| formula | case | theory | remark | log₁₀(k_1/s⁻¹), forward step, per site with θ = 1 for each adsorbed reactant, T = 200 °C | log₁₀(k_1/s⁻¹), forward step, per site with θ = 1 for each adsorbed reactant, T = 300 °C | log₁₀(k_1/s⁻¹), forward step, per site with θ = 1 for each adsorbed reactant, T = 400 °C | log10 of the reverse reaction rate per site in s⁻¹ at unit coverages and 300 °C |
|---|---|---|---|---|---|---|---|
| Langmuir–Hinshelwood step CH3OH* + Br* → CH3O* + HBr* on the (110) surface of Mo precovered with 5.3 Br per nm² | 1.12 nm² cell | harmonic transition-state theory on RPBE//rev-vdW-DF2 | the layer rearranges into a higher form than its reference, and a lower one may exist | -2.5 | 0.2 | 2.0 | 7.8 |